Computed values

formula & symmetry & method & enthalpy of formation [eV atom⁻¹] & measured \\
\hline
AgTaO3 & R-3c & r2SCAN+rVV10 & -2.3 & - \\
theta-TaN & - & PBE & -1.1 & TaN (B35 type, P6/mmm): formation enthalpy -59 kcal/mol (298 K) \\